At the r2SCAN+U level, NiCr(BO3)2 (R-3) (element: Li) shows an average binding energy of interstitial Li of 3.85 eV/atom, an average Li insertion potential vs. Li metal of 3.85 V, a volume expansion upon Li insertion of 10.5 % and an energy of the Li-filled structure relative to competing phases of 6 meV atom⁻¹.
At the DFT (r2SCAN) level, Gd2VO4(AsO4) (I-4m2) shows an average binding energy of interstitial Li of 1.06 eV/atom, a volume expansion upon Li insertion of 3.1 %, an average Li insertion potential vs. Li metal of 1.06 V, a lithium uptake in atoms per formula unit of 1 and an energy of the Li-filled structure relative to competing phases of 95 meV atom⁻¹.